First-principles data

Formula; Symmetry; System; Functional; Result
AsMnNa; P4/nmm; under biaxial strain of -1.2% in the (110) plane; PBEsol; strain along the (110) plane normal 0.585 %
MgO₂Zn; P3m1; under biaxial strain of +1% in the (0001) plane; LDA; "strain energy per atom 1.330 meV/atom; direction-averaged in-plane stress σip (positive for tension) 1.933 GPa"
Cu₇Mo₆; R-3m; under biaxial strain of +3% in the (0001) plane; PBEsol; V/N 13.5 Å3/atom
ReSeTe; P-6m2; -; PBE+D3(BJ); magnetic moment per atom 0.09 Bohr magnetons per atom
CdGa₄MgO₈; F-43m; under biaxial strain of +1% in the (001) plane; HSE06@PBE; calculated energy band gap 3.78 eV
Ge₃SiTa₂; Amm2; using the W₂SiGe₃ cell parameters; PBE; density of electronic states g(E) within roughly 0.2 eV on either side of the Fermi level 0.268 states/eV per atom
ClINi; -; 2D form; r2SCAN; largest local spin magnetic moment μ_spin 1.484 μ_B
InO₃Sc; R3c; -; PET-OMAD-S+D3(BJ) (machine-learned potential); V/N 12.0 Å3/atom
BrClCsTl; P4mm; -; HSE06; calculated energy band gap 3.66 eV
GeSiO4; Cmmm; -1.2% uniaxial strain along [100]; PBE; "minimum optical phonon frequency ω_min at the Γ point (imaginary modes negative) 181.3 cm⁻¹; one-third of the trace of the high-frequency dielectric tensor 3.930"
NbVO5; Cm; -; PET-OMat-S (machine-learned potential); V/N 13.8 Å3/atom
B₃FeN₄; P-6m2; at p = 0.5 GPa; vdW-DF-cx; density of electronic states g(E) within roughly 0.2 eV on either side of the Fermi level 0.161 states/eV per atom